HISS run on (100) GaAl₂As₃ surface in Pmn2₁, slab thickness = 12.1 Å finished: electron affinity χ = 4.03 eV
OFR2 run on Cs₂K₂Ta₃BiO₁₂ in Fmmm (remark: doubtful: it includes the strain energy of another functional's geometry) finished: energy of mixing ΔE_mix (reference states: K₄Ta₃BiO₁₂ and Cs₄Ta₃BiO₁₂, both in space group Im3̄m) = 6.653 meV/atom
r2SCAN meta-GGA run on Sr₆Y₃CdAg₅ in Pmc2₁, dopant pair: middle (remark: doubtful: the cell, or its vacuum, may be too small for this result) finished: E(pair) − E(isolated defects) = -0.044 eV
DFT-LDA run on (010) In₂S₃ surface in P2₁/m, slab thickness = 13.6 Å finished: ionization potential (IP) = 5.89 eV
revTPSS run on GeSbTe₃ in P2₁/m finished: density of states within about 0.4 eV of the Fermi energy = 0.499 states/eV per atom
MACE-MPA-0 (machine-learned potential) run on CaMgAl in P-62m (remark: doubtful: it relaxed to a cell whose proportions differ from the given one's by over 8%) finished: minimum optical phonon frequency ω_min at the Γ point (imaginary modes negative) = 128.2 cm⁻¹
r2SCAN+SOC run on (100) LaRu₂Ge₂ surface in I4/mmm, slab thickness = 4.3 Å finished: surface energy per unit area = 1.76 J/m2
r2SCAN+D3(BJ) run on MgCu₆Zn₆ in P6/mmm, neutral Mg-on-Zn antisite (15-fold site), 39-atom supercell, referenced to the pure elements finished: formation energy = -0.18 eV
r2SCAN meta-GGA run on LaIr2CoAl4 in R-3m, neutral Al vacancy (4-fold site), 32-atom cell, from the pure elements finished: formation energy = 2.67 eV
r2SCAN+rVV10 run on Ba2Pd4SnSb3 in C222, Ni substituting for Pd (site 2 of 3), 1 in 12 finished: ΔE_sub = 0.77 eV
HSE06 hybrid DFT run on (001) Mn₅Ga₆ surface in Immm, slab thickness = 17.7 Å finished: magnetization M = 1.71 μ_B/atom
r2SCAN meta-GGA run on (101̄0) V₂Ru surface in P3̄m1, slab thickness = 10.9 Å finished: density of states within about 0.2 eV of the Fermi energy = 0.854 states/eV per atom
HSE06 hybrid DFT run on Sr₃Ag₂Zn₂P₄ in P3̄m1 finished: density of states within about 0.4 eV of the Fermi energy = 0.024 states/eV per atom
r2SCAN meta-GGA run on MgLa₂Co₂ in P4/mbm finished: density of states within about 0.4 eV of the Fermi energy = 1.165 states/eV per atom
r2SCAN meta-GGA run on (110) Hf₂RuZn surface in P4/mmm, slab thickness = 6.8 Å finished: average nearest-neighbor distance = 2.742 angstrom, slab thickness between the outermost nuclei = 4.646 angstrom, smallest interatomic separation = 2.655 angstrom
OFR2 run on Mg4Ag5Zn in P4/mmm, (110) surface, 9.2 Å film (remark: doubtful) finished: density of states within about 0.2 eV of the Fermi energy = 0.366 states/eV per atom